DFT results

Mg3Pt7 [No. 12], (100) surface, 13.9 Å film by TASK -> density of states within about 0.2 eV of the Fermi level 0.536 states/eV per atom
MgRhSb [No. 216] by DFT (LDA) -> density of states within about 0.2 eV of the Fermi level 0.587 states/eV per atom, mean Fermi velocity 7.194 10⁵ m/s
Ta6Ru5Rh, (100) surface slab, about 12 Å thick ({110} on the underlying tetragonal axes), with Fe for the outermost Ru by DFT-PBEsol -> density of states within about 0.2 eV of the Fermi level 0.968 states/eV per atom, spin polarisation near the Fermi level -8.03 %, largest spin moment on one atom 1.126 μB
Y2Ni6B [No. 225] by DFT-r2SCAN (remark: doubtful: the average over energy may be far from the value at the Fermi level itself, and can even change the other way) -> density of states within about 0.2 eV of the Fermi level 0.687 states/eV per atom
ScGeTe [No. 129] by DFT-r2SCAN -> density of states within about 0.2 eV of the Fermi level 0.438 states/eV per atom
EuRu2As2 [No. 139], (101) surface, 3.9 Å film by DFT-PBEsol -> density of states within about 0.2 eV of the Fermi level 1.315 states/eV per atom, spin polarisation near the Fermi level 48.27 %, largest spin moment on one atom 6.780 μB
LaYRhCu [F-43m], (110) surface, 7.4 Å film by DFT-r2SCAN (remark: doubtful) -> density of states within about 0.2 eV of the Fermi level 0.787 states/eV per atom
Ti2RhC [No. 166] by r2SCAN+SOC -> density of states within about 0.2 eV of the Fermi level 0.607 states/eV per atom, mean Fermi velocity 3.389 10⁵ m/s
V2Fe [No. 164] by HISS -> density of states within about 0.2 eV of the Fermi level 0.221 states/eV per atom
V3Mo3Al [No. 2], (010) surface, 11.3 Å film by DFT-r2SCAN -> density of states within about 0.2 eV of the Fermi level 0.766 states/eV per atom
LaIrZn [Pnma], (100) surface, 10.6 Å film by DFT-PBEsol -> density of states within about 0.2 eV of the Fermi level 0.580 states/eV per atom
Mg4IrPtAl2 [P-6m2] by DFT-PBEsol -> density of states within about 0.2 eV of the Fermi level 0.433 states/eV per atom, shear modulus (Hill average) 47.26 GPa, Young's modulus (Hill average) 122.1 GPa, elastic constant C11 183.7 GPa, elastic constant C12 92.15 GPa, elastic constant C13 59.00 GPa
ordered IrIn0.2Ga0.8 [No. 123] by DFT (LDA) -> density of states within about 0.2 eV of the Fermi level 0.282 states/eV per atom
Co2CuAl3 [P4/mmm] by DFT-HSE06 -> density of states within about 0.2 eV of the Fermi level 0.256 states/eV per atom
YAuCuIn [F-43m] by DFT-PBEsol -> density of states within about 0.2 eV of the Fermi level 0.375 states/eV per atom, mean Fermi velocity 7.122 10⁵ m/s, shear modulus (Hill average) 29.20 GPa, Young's modulus (Hill average) 80.01 GPa, elastic constant C11 127.9 GPa, elastic constant C12 90.12 GPa
La3Al3Si [Imm2], (010) surface, 6.6 Å film by DFT-PBEsol -> density of states within about 0.2 eV of the Fermi level 0.934 states/eV per atom